Computed values

When a Ta atom (in Cl4Ta; bonded to 4 Cl, and to 2 Ru and 2 Al of the surface) of reacted TaCl5 (split into Cl4Ta (on Al and Ru) and Cl (on Al and Ru)) on bare RuAl(110) (coverage 1.00 per nm²) is calculated with RPBE ΔSCF on r2SCAN+rVV10 geometries (remark: not checked against measurements; other products may be lower; less sure for a transition metal in a compound), the ΔE_B(Ta 4f7/2) relative to Ta bound to 5 Cl in TaCl5(g), with the adsorbate-free work function φ added to the Fermi-referenced E_B is -4.66 eV.

We ran r2SCAN + transition-state theory on an H-occupied O vacancy in amorphous Ga-Zn oxide with Ga:Zn = 2:1 (mean over sites) (remark: a learned potential made the glass; not checked against measurements) and found that its common logarithm of the jump frequency in s⁻¹, lowest-barrier step from H on a metal to a hydroxyl group, charge +1, 100 °C is -3.2, its common logarithm of the jump frequency in s⁻¹, lowest-barrier step from H on a metal to a hydroxyl group, charge +1, 250 °C is 1.4 and its common logarithm of the jump frequency in s⁻¹, lowest-barrier step from H on a metal to a hydroxyl group, charge +1, 400 °C is 4.0.

We ran optB88-vdW//rev-vdW-DF2 on the reaction Ru(C6H6)(chd)* → Ru(chd)* + C6H6* on Ru(0001) precovered with 3.8 NH per nm² (1.59 nm² cell, chd: 1,3-cyclohexadiene) (remark: the same calculation in rev-vdW-DF2 missed its lab check on clean surfaces' barriers; the path may rise further; only an estimate, as no saddle converged) and found that its reaction barrier measured from the adsorbed reactant is 0.92 eV.

When the Be + Sb system (two neutral atoms in free space) (lowest electronic state found, head-on collision, by centre-of-mass energy) is calculated with scalar-relativistic PBE0 (remark: not checked against measurements), the minimum interatomic separation R_min in a collision at 1 eV is 1.756 Å, the minimum interatomic separation R_min in a collision at 3 eV is 1.626 Å, the minimum interatomic separation R_min in a collision at 10 eV is 1.389 Å, the minimum interatomic separation R_min in a collision at 30 eV is 1.100 Å, the minimum interatomic separation R_min in a collision at 100 eV is 0.809 Å and the minimum interatomic separation R_min in a collision at 300 eV is 0.587 Å.

When the reaction [C2H3O2]* + Ru(tmm)(CO)3 → [C2H3O2]Ru(tmm)(CO)2* + CO (Ru(tmm)(CO)3 = tricarbonyl(trimethylenemethane)ruthenium) at a full inhibitor layer of acetic acid (bound by AcOH + OH* → C2H3O2* + H2O; 3.9 per nm²) on a-Ta2O5 (4.7 OH/nm²) (1.27 nm² cell) is calculated with HSE06-D3(BJ)//r2SCAN+rVV10 (remark: not checked against measurements; from a constrained structure, not a true saddle; one patch of a glass that a learned potential made; the slab has a lower form), the ΔE_TS (vs. separated reactants) is 1.11 eV and the barrier height measured from the adsorbed state is 2.00 eV.

When gaseous SiMe(NCO) (name: (isocyanato)(methyl)silicon) is calculated with ωB97M-V//ωB97X-D3(BJ), the Si-centred 3p character of the orbital holding the additional electron in the structurally relaxed anion is 88 % and the excess-electron orbital RMS radius (optimised anion) is 2.1 Å.

We ran r2SCAN-D4//ωB97X-D3(BJ) on the WClBr3 + Cl⁻ channel of DEA to gaseous WCl2Br3 (remark: not checked against measurements) and found that its E_th (thermochemical, 0 K) is -0.73 eV.

We ran HSE06 on r2SCAN geometries on an O atom (bonded to 1 In, 1 Ga and 1 Zn; to 1 In, 1 Ga and 2 Zn without the defect; 1.72 Å from the defect) at interstitial H (charge +1; as a hydroxyl; nearest metals Zn at 2.2 Å, Zn at 2.4 Å, Zn at 2.7 Å, In at 2.7 Å and In at 2.9 Å) in amorphous InGaZnO4 (remark: such values missed their lab check; a learned potential made the glass) and found that its oxygen-17 quadrupolar coupling C_Q is 3.08 MHz.

When an O atom (bonded to 2 In and 2 Zn; 3.49 Å from the defect) at an O vacancy (charge 0; the missing O was bonded to 3 In and 1 Zn; nearest metals In at 1.8 Å, Zn at 1.8 Å, In at 2.5 Å, In at 3.1 Å and Zn at 3.6 Å) in amorphous oxide with a metal composition of In:Ga:Zn = 4:2:3 is calculated with r2SCAN (remark: such values missed their lab check; a learned potential made the glass), the oxygen-17 quadrupolar coupling C_Q is -2.39 MHz and the electric-field-gradient (EFG) asymmetry η is 0.40.

We ran r2SCAN+rVV10 on the reaction C=C + H2O → C(OH)-CH of one molecule with one C=C bond in hydrogenated amorphous carbon (a-C:H) with 36% H (modelled as C96H54) (at one 1.35 Å bond picked for a low transition state, with the attacked C bonded to 3 C, and the double bond's other C to 3 C at angles of 109° and 115° to the bond, in the product) (remark: the glass is a bond-switching model) and found that its distance from the attacked C to the double bond's other C is 1.55 Å, its interatomic distance from the attacked C center to the O of the reacting molecule is 1.48 Å, its O–H distance (O from the molecule, H the transferred atom) is 2.05 Å and its distance from the double bond's other C to the transferred H is 1.10 Å.

We ran PBE0-D3(BJ)/SMD//B3LYP-D4 on the aqueous cleavage of the Si-N bond of Si(NH2)(OH)2-NHSiH3 (a cluster model of silicon nitride) by acid hydrolysis with H3O⁺ (3 further explicit waters, etchant at 1 mol/L, associative path) (remark: this method missed its lab check) and found that its ΔG_TS4 relative to the sum of the isolated reactants (Si-N scission, T = 25 °C) is -25.9 kJ mol⁻¹ and its Gibbs free energy of the product complex relative to the separated reactants at 25 °C is -53.3 kJ mol⁻¹.

When the Cl + Te system (two neutral atoms in free space) (lowest electronic state found, head-on collision, by centre-of-mass energy) is calculated with scalar-relativistic CCSD(T) (remark: not checked against measurements), the minimum interatomic separation R_min in a collision at 1000 eV is 0.590 Å.

When the gas-phase ligand exchange Ir(hfac)(CO)2 + AlH3 → IrH(CO)2 + AlH2(hfac) (hfac: hexafluoroacetylacetonate) is calculated with PW6B95-D3(BJ)//ωB97X-D3(BJ) (remark: not checked against measurements), the 298 K enthalpy of the transition structure for elementary step 2 of 2 on the singlet PES relative to infinitely separated reactants is -119.3 kJ mol⁻¹.

When bis(ethylcyclopentadienyl)ruthenium adsorbed on a-HfO2 (6.7 OH/nm²) (1.19 nm² cell, gas at 10 Pa) is calculated with transition-state theory on r2SCAN+rVV10 (remark: not checked against measurements; crowded by its periodic images; one patch of a glass that a learned potential made), the base-10 logarithm of the equilibrium fractional coverage of the intact adsorbate at 250 °C, without reactions is -1.1.

When As on P's site in zinc-blende InP in F-43m (neutral) is calculated with r2SCAN, the arsenic–indium distance for the 4 closest indium neighbors is 2.63 Å and the As–In stretching force constant for the 4 nearest In neighbors is 5.8 eV/Å².

When a C atom (in C2H3O; bonded to 3 H and C) of reacted acetic acid (split into C2H3O (on Al and Ni) and OH (on Al and Ni)) on clean NiAl(110) slab (coverage 1.08 per nm²) is calculated with RPBE ΔSCF on r2SCAN+rVV10 geometries (remark: not checked against measurements; other products may be lower), the binding-energy shift ΔE_B of the C 1s level from that of C bound to 3 H and one C in gaseous AcOH after addition of the adsorbate-free surface's work function φ is -2.02 eV.